DFT results

HSE06 on r2SCAN geometries predicts that an O atom (bonded to 3 In and 1 Ga; 2.79 Å from the defect) at an O vacancy (charge 0; the missing O was bonded to 2 In and 1 Ga; nearest metals In at 1.4 Å, In at 2.3 Å, Ga at 2.4 Å, In at 3.1 Å and Zn at 3.2 Å) in amorphous InGaZnO4 (cooled at 3 K/ps) (remark: such values missed their lab check; a learned potential made the glass) has a quadrupole coupling C_Q of ¹⁷O of 4.21 MHz.

HSE06 on r2SCAN geometries gives an O atom (bonded to 3 In and 1 Zn; 3.03 Å from the defect) at an O vacancy (charge +2; the missing O was bonded to 4 In; nearest metals In at 2.3 Å, In at 2.4 Å, In at 2.5 Å, In at 2.8 Å and Zn at 3.4 Å) in non-crystalline In-Zn oxide of metal composition In:Zn = 2:1 (remark: such values missed their lab check; a learned potential made the glass) a quadrupole coupling C_Q of ¹⁷O of -1.93 MHz.

HSE06 on r2SCAN geometries predicts that an O atom (bonded to 3 In and 1 Ga; 2.75 Å from the defect) at an O vacancy (charge 0; the missing O was bonded to 1 In and 2 Ga; nearest metals In at 1.8 Å, Ga at 1.8 Å, Ga at 2.7 Å, Ga at 3.0 Å and In at 3.6 Å) in non-crystalline In-Ga oxide of metal composition In:Ga = 2:1 (remark: such values missed their lab check; a learned potential made the glass; the structure isn't a minimum in HSE06; it may ionize in a larger cell) has a quadrupole coupling C_Q of ¹⁷O of -2.50 MHz.

DFT (r2SCAN) gives an O atom (bonded to 3 In; 2.99 Å from the defect) at an O vacancy (charge +2; the missing O was bonded to 4 In; nearest metals In at 2.3 Å, In at 2.5 Å, In at 2.6 Å, In at 2.9 Å and In at 3.2 Å) in In-Ga-Zn oxide (amorphous, 3:2:1 metal atomic ratio) (remark: such values missed their lab check; a learned potential made the glass; the sign means little, as η is near 1) a quadrupole coupling C_Q of ¹⁷O of 5.03 MHz and a field-gradient asymmetry η of 0.94.

HSE06 on r2SCAN geometries gives an O atom (bonded to 2 Ga and 1 Zn; 2.88 Å from the defect) at an O vacancy holding one H (charge -1; as H on metal; the missing O was bonded to 3 Ga; nearest metals Ga at 1.5 Å, Ga at 2.0 Å, Zn at 2.7 Å, Ga at 2.8 Å and Zn at 3.4 Å) in amorphous Ga-Zn oxide (Ga:Zn = 2:1) (remark: such values missed their lab check; a learned potential made the glass; metals trap two of the electrons) a quadrupole coupling C_Q of ¹⁷O of 4.66 MHz.

LAK on r2SCAN geometries predicts that an O atom (bonded to 3 Ga; 3.22 Å from the defect) at an O vacancy (charge +2; the missing O was bonded to 1 In and 2 Ga; nearest metals Ga at 2.4 Å, Ga at 2.6 Å, In at 2.6 Å, In at 3.0 Å and Ga at 3.1 Å) in non-crystalline In-Ga oxide of metal composition In:Ga = 1:5 (remark: such values missed their lab check; a learned potential made the glass; includes a lasting rearrangement of the glass) has a quadrupole coupling C_Q of ¹⁷O of 5.14 MHz.

DFT (r2SCAN) predicts that an O atom (bonded to 2 Ga and 1 Zn at 1.84 to 1.96 Å) in amorphous Ga-Zn oxide (Ga:Zn = 1:1) (defect-free, quenched sample 3) (remark: such values missed their lab check; a learned potential made the glass) has a quadrupole coupling C_Q of ¹⁷O of 4.95 MHz and a field-gradient asymmetry η of 0.48.

DFT (r2SCAN) predicts that an O atom (bonded to 1 Ga and 2 Zn; 2.60 Å from the defect) at an O vacancy holding one H (charge -1; as H on metal; the missing O was bonded to 1 Ga and 3 Zn; nearest metals Zn at 1.8 Å, Zn at 1.9 Å, Ga at 2.3 Å, Zn at 2.4 Å and Zn at 3.3 Å) in non-crystalline Ga-Zn oxide of metal composition Ga:Zn = 1:2 (remark: such values missed their lab check; a learned potential made the glass; metals trap two of the electrons, and in HSE06 such forms are almost never as stable as charge +1; includes a lasting rearrangement of the glass) has a quadrupole coupling C_Q of ¹⁷O of 4.99 MHz and a field-gradient asymmetry η of 0.28.

DFT (r2SCAN) predicts that an O atom (bonded to 1 In, 1 Ga and 1 Zn; 3.63 Å from the defect) at an O vacancy (charge +2; the missing O was bonded to 1 In and 2 Ga; nearest metals Ga at 1.9 Å, In at 2.0 Å, Ga at 2.2 Å, In at 2.9 Å and Ga at 3.6 Å) in amorphous In-Ga-Zn oxide (In:Ga:Zn = 2:3:1) (remark: such values missed their lab check; a learned potential made the glass; includes a lasting rearrangement of the glass) has a quadrupole coupling C_Q of ¹⁷O of 4.84 MHz and a field-gradient asymmetry η of 0.07.

HSE06 on r2SCAN geometries predicts that an O atom (bonded to 3 Ga; 3.17 Å from the defect) at an O vacancy (charge +2; the missing O was bonded to 4 Ga; nearest metals Ga at 2.0 Å, Ga at 2.1 Å, Ga at 2.5 Å, Ga at 2.7 Å and Ga at 3.1 Å) in amorphous Ga2O3 (remark: such values missed their lab check; a learned potential made the glass) has a quadrupole coupling C_Q of ¹⁷O of 5.39 MHz.

DFT (r2SCAN) gives an O atom (bonded to 4 Zn; 2.41 Å from the defect) at interstitial H (charge +1; as a hydroxyl; nearest metals Zn at 2.4 Å, Zn at 2.4 Å, Zn at 2.6 Å, Zn at 2.6 Å and In at 2.6 Å) in non-crystalline In-Zn oxide of metal composition In:Zn = 1:3 (remark: such values missed their lab check; a learned potential made the glass) a quadrupole coupling C_Q of ¹⁷O of -1.86 MHz and a field-gradient asymmetry η of 0.73.

HSE06 on r2SCAN geometries predicts that an O atom (bonded to 1 In, 1 Ga and 1 Zn at 1.81 to 2.11 Å) in In-Ga-Zn oxide (amorphous, 1:3:6 metal atomic ratio) (undefected host, quenched structure no. 6) (remark: such values missed their lab check; a learned potential made the glass) has a quadrupole coupling C_Q of ¹⁷O of 4.72 MHz.

HSE06 on r2SCAN geometries predicts that an O atom (bonded to 3 In and 1 Ga; 3.25 Å from the defect) at an O vacancy (charge +2; the missing O was bonded to 2 In and 1 Ga; nearest metals Ga at 1.3 Å, In at 2.4 Å, In at 2.5 Å, Zn at 2.9 Å and In at 3.3 Å) in amorphous In-Ga-Zn oxide (In:Ga:Zn = 10:1:1) (remark: such values missed their lab check; a learned potential made the glass; includes a lasting rearrangement of the glass) has a quadrupole coupling C_Q of ¹⁷O of -3.15 MHz.

LAK on r2SCAN geometries gives an O atom (neighbours Ga at 1.82 Å (which has 4 O), Zn at 1.93 Å (4 O), Ga at 1.93 Å (4 O); 2.91 Å from the defect) at an O vacancy (charge 0; the missing O was bonded to 2 In and 1 Ga; nearest metals Ga at 1.5 Å, In at 1.7 Å, In at 2.2 Å, Ga at 3.3 Å and Ga at 3.5 Å) in In-Ga-Zn oxide (amorphous, 1:1:2 metal atomic ratio) (remark: such values missed their lab check; a learned potential made the glass) a quadrupole coupling C_Q of ¹⁷O of 4.86 MHz and a field-gradient asymmetry η of 0.71.

DFT (r2SCAN) gives an O atom (bonded to 3 Ga at 1.85 to 2.05 Å) in non-crystalline Ga-Zn oxide of metal composition Ga:Zn = 5:1 (undefected host, quenched structure no. 7) (remark: such values missed their lab check; a learned potential made the glass) a quadrupole coupling C_Q of ¹⁷O of 5.87 MHz and a field-gradient asymmetry η of 0.20.

HSE06 on r2SCAN geometries gives an O atom (bonded to 4 Zn; 3.12 Å from the defect) at an O vacancy (charge 0; the missing O was bonded to 1 In and 2 Zn; nearest metals Zn at 1.6 Å, Zn at 1.6 Å, In at 1.9 Å, Zn at 3.3 Å and Zn at 3.4 Å) in non-crystalline In-Zn oxide of metal composition In:Zn = 1:2 (remark: such values missed their lab check; a learned potential made the glass) a quadrupole coupling C_Q of ¹⁷O of -3.40 MHz.

DFT (r2SCAN) predicts that an O atom (bonded to 3 In and 1 Ga; 3.26 Å from the defect) at an O vacancy (charge 0; the missing O was bonded to 2 In and 1 Ga; nearest metals In at 1.3 Å, In at 1.9 Å, Ga at 2.6 Å, Zn at 3.1 Å and In at 3.9 Å) in In-Ga-Zn oxide (amorphous, 4:1:1 metal atomic ratio) (remark: such values missed their lab check; a learned potential made the glass) has a quadrupole coupling C_Q of ¹⁷O of -1.80 MHz and a field-gradient asymmetry η of 0.47.

HSE06 on r2SCAN geometries predicts that an O atom (bonded to 3 In and 1 Zn; 3.55 Å from the defect) at interstitial H (charge +1; as a hydroxyl; nearest metals Ga at 2.4 Å, Zn at 2.4 Å, Zn at 2.7 Å, In at 3.0 Å and In at 3.2 Å) in In-Ga-Zn oxide (amorphous, 3:1:1 metal atomic ratio) (remark: such values missed their lab check; a learned potential made the glass) has a quadrupole coupling C_Q of ¹⁷O of 3.24 MHz.

DFT (r2SCAN) predicts that an O atom (bonded to 1 Ga and 2 Zn at 1.86 to 1.94 Å) in amorphous In-Ga-Zn oxide (In:Ga:Zn = 2:1:2) (defect-free, quenched sample 5) (remark: such values missed their lab check; a learned potential made the glass) has a quadrupole coupling C_Q of ¹⁷O of 4.05 MHz and a field-gradient asymmetry η of 0.15.

DFT (r2SCAN) predicts that an O atom (bonded to 1 In and 3 Zn at 1.84 to 2.16 Å) in non-crystalline In-Zn oxide of metal composition In:Zn = 1:5 (undefected host, quenched structure no. 3) (remark: such values missed their lab check; a learned potential made the glass) has a quadrupole coupling C_Q of ¹⁷O of 1.28 MHz and a field-gradient asymmetry η of 0.04.

HSE06 on r2SCAN geometries predicts that an O atom (bonded to 1 Ga and 2 Zn; to 2 Ga and 2 Zn without the defect; 2.65 Å from the defect) at an O vacancy (charge +2; the missing O was bonded to 2 Ga and 1 Zn; nearest metals Ga at 1.9 Å, Zn at 2.3 Å, Ga at 2.6 Å, Zn at 3.2 Å and Zn at 3.2 Å) in In-Ga-Zn oxide (amorphous, 1:2:1 metal atomic ratio) (remark: such values missed their lab check; a learned potential made the glass; the sign means little, as η is near 1) has a quadrupole coupling C_Q of ¹⁷O of -4.54 MHz.

DFT (r2SCAN) gives an O atom (bonded to 2 In and 1 Ga; 2.62 Å from the defect) at interstitial H (charge -1; as H on metal; nearest metals In at 1.8 Å, In at 2.0 Å, Ga at 3.1 Å, Ga at 3.5 Å and Ga at 3.7 Å) in amorphous In-Ga oxide (In:Ga = 1:1) (remark: such values missed their lab check; a learned potential made the glass; usually not the lowest form at this charge) a quadrupole coupling C_Q of ¹⁷O of 4.48 MHz and a field-gradient asymmetry η of 0.28.

LAK on r2SCAN geometries gives an O atom (bonded to 1 In and 3 Zn; 2.84 Å from the defect) at interstitial H (charge -1; as a hydroxyl; nearest metals In at 2.5 Å, In at 2.6 Å, Zn at 2.6 Å, Zn at 2.7 Å and Zn at 2.7 Å) in In-Ga-Zn oxide (amorphous, 3:1:2 metal atomic ratio) (remark: such values missed their lab check; a learned potential made the glass; metals trap two of the electrons, and in HSE06 such forms are almost never as stable as charge +1; includes a lasting rearrangement of the glass) a quadrupole coupling C_Q of ¹⁷O of -2.33 MHz.

HSE06 on r2SCAN geometries predicts that an O atom (bonded to 2 In and 2 Zn; 3.36 Å from the defect) at an O vacancy (charge 0; the missing O was bonded to 3 In and 1 Zn; nearest metals Zn at 1.7 Å, In at 2.0 Å, In at 2.2 Å, In at 2.8 Å and Zn at 3.0 Å) in In-Ga-Zn oxide (amorphous, 5:1:3 metal atomic ratio) (remark: such values missed their lab check; a learned potential made the glass; it may ionize in a larger cell; the sign means little, as η is near 1) has a quadrupole coupling C_Q of ¹⁷O of 2.11 MHz.

HSE06 on r2SCAN geometries predicts that an O atom (bonded to 1 In and 3 Ga; to 1 In and 2 Ga without the defect; 3.81 Å from the defect) at an O vacancy holding one H (charge +1; as H on metal; the missing O was bonded to 1 In and 2 Ga; nearest metals Ga at 1.9 Å, In at 2.2 Å, Ga at 2.3 Å, Ga at 3.1 Å and Ga at 3.7 Å) in amorphous In-Ga oxide (In:Ga = 1:2) (remark: such values missed their lab check; a learned potential made the glass) has a quadrupole coupling C_Q of ¹⁷O of 2.78 MHz.

DFT (r2SCAN) gives an O atom (bonded to 3 In and 1 Zn; 3.81 Å from the defect) at an O vacancy holding one H (charge -1; as H on metal; the missing O was bonded to 2 In and 1 Ga; nearest metals Ga at 1.6 Å, In at 1.7 Å, In at 2.4 Å, Zn at 3.3 Å and Zn at 3.7 Å) in In-Ga-Zn oxide (amorphous, 5:1:6 metal atomic ratio) (remark: such values missed their lab check; a learned potential made the glass; it may ionize in a larger cell; metals trap two of the electrons, and in HSE06 such forms are almost never as stable as charge +1) a quadrupole coupling C_Q of ¹⁷O of 1.83 MHz and a field-gradient asymmetry η of 0.32.

DFT (r2SCAN) gives an O atom (bonded to 1 In and 2 Ga; 2.90 Å from the defect) at an O vacancy (charge +2; the missing O was bonded to 1 In and 2 Ga; nearest metals Ga at 2.1 Å, In at 2.1 Å, Ga at 2.6 Å, Ga at 3.0 Å and In at 3.5 Å) in In-Ga-Zn oxide (amorphous, 1:4:1 metal atomic ratio) (remark: such values missed their lab check; a learned potential made the glass) a quadrupole coupling C_Q of ¹⁷O of 5.31 MHz and a field-gradient asymmetry η of 0.35.

LAK on r2SCAN geometries gives an O atom (bonded to 1 In, 2 Ga and 1 Zn; 3.54 Å from the defect) at interstitial H (charge +1; as a hydroxyl; nearest metals Ga at 2.4 Å, Ga at 2.5 Å, Ga at 2.5 Å, Zn at 2.6 Å and In at 3.1 Å) in In-Ga-Zn oxide (amorphous, 1:3:2 metal atomic ratio) (remark: such values missed their lab check; a learned potential made the glass) a quadrupole coupling C_Q of ¹⁷O of 1.49 MHz.

LAK on r2SCAN geometries predicts that an O atom (bonded to 2 In and 2 Zn; 2.60 Å from the defect) at interstitial H (charge +1; as a hydroxyl; nearest metals Zn at 2.4 Å, Zn at 2.4 Å, In at 2.5 Å, In at 2.6 Å and In at 2.7 Å) in amorphous In-Ga-Zn oxide (In:Ga:Zn = 2:1:3) (remark: such values missed their lab check; a learned potential made the glass) has a quadrupole coupling C_Q of ¹⁷O of -1.95 MHz.

LAK on r2SCAN geometries predicts that an O atom (neighbours Ga at 1.87 Å (which has 4 O), Zn at 1.99 Å (4 O), Zn at 2.01 Å (3 O), Zn at 2.05 Å (5 O); 3.15 Å from the defect) at an O vacancy holding one H (charge +1; as H on metal; the missing O was bonded to 2 Ga and 1 Zn; nearest metals Ga at 1.7 Å, Zn at 2.0 Å, Ga at 2.9 Å, Zn at 3.1 Å and Ga at 3.4 Å) in amorphous Ga-Zn oxide (Ga:Zn = 1:5) (remark: such values missed their lab check; a learned potential made the glass) has a quadrupole coupling C_Q of ¹⁷O of 1.48 MHz and a field-gradient asymmetry η of 0.08.

LAK on r2SCAN geometries gives an O atom (neighbours In at 2.16 Å (which has 6 O), In at 2.19 Å (6 O), In at 2.19 Å (4 O), In at 2.35 Å (6 O); 2.59 Å from the defect) at interstitial H (charge -1; as H on metal; nearest metals In at 1.9 Å, In at 2.7 Å, In at 2.9 Å, In at 3.1 Å and In at 3.2 Å) in In₂O₃ in the amorphous phase (remark: such values missed their lab check; a learned potential made the glass; usually not the lowest form at this charge; the sign means little, as η is near 1) a quadrupole coupling C_Q of ¹⁷O of 0.91 MHz and a field-gradient asymmetry η of 0.97.

DFT (r2SCAN) predicts that an O atom (bonded to 1 In and 3 Ga; to 1 In and 2 Ga without the defect; 2.56 Å from the defect) at an O vacancy holding one H (charge -1; as H on metal; the missing O was bonded to 3 In and 1 Ga; nearest metals Ga at 1.7 Å, In at 1.9 Å, In at 2.4 Å, In at 2.5 Å and In at 3.6 Å) in non-crystalline In-Ga oxide of metal composition In:Ga = 3:1 (remark: such values missed their lab check; a learned potential made the glass; it may ionize in a larger cell; metals trap two of the electrons, and in HSE06 such forms are almost never as stable as charge +1) has a quadrupole coupling C_Q of ¹⁷O of -4.49 MHz and a field-gradient asymmetry η of 0.56.